Simulation summary

We ran transition-state theory on r²SCAN+rVV10 on the reaction O-H* + HfCp(NMe2)3 → O-Hf(C5H5)(NMe2)2* + HNMe2 (HfCp(NMe2)3 = (cyclopentadienyl)tris(dimethylamido)hafnium) at a full inhibitor layer of 2,2,6,6-tetramethyl-3,5-heptanedione (enol) (bound by Hthd + OH* → C11H19O2* + H2O; 1.7 per nm²) on amorphous HfO₂ surface with an OH density of 6.7 nm⁻² (surface cell area 1.19 nm², p = 10 Pa) (remark: not checked against measurements; from a constrained structure, not a true saddle; one patch of a glass that a learned potential made; with estimated vibrations) and found that its Arrhenius parameter Ea for the rate constant from the adsorbed state at 250 °C is 4.34 eV, its log10(A / s⁻¹) for the reaction from the adsorbed state at 250 °C is 8.1, its common logarithm of the forward reaction rate coefficient (per second, from the adsorbed state) at 250 °C is -33.8 and its log10 of the reactive sticking coefficient at 250 °C is -46.5.

We ran transition-state theory on optB88-vdW//r²SCAN+rVV10 on the reaction O-H* + AsH3 → O-AsH2* + H2 on methylated amorphous SiO2 (a model of SiOCH), with 2.8 Si-CH3 and 1.4 OH per nm² (1.45 nm² cell, gas at 10 Pa) (remark: r2SCAN+rVV10 missed its lab check on sticking probabilities; one patch of a glass that a learned potential made; the slab may have a lower form) and found that its Arrhenius parameter Ea for the rate constant from the adsorbed state at 250 °C is 2.40 eV, its common logarithm of the forward reaction rate coefficient (per second, from the adsorbed state) at 250 °C is -12.2, its log kb (base 10, backward reaction, s⁻¹) at 250 °C is -9.1 and its log10 of the reactive sticking coefficient at 250 °C is -23.2.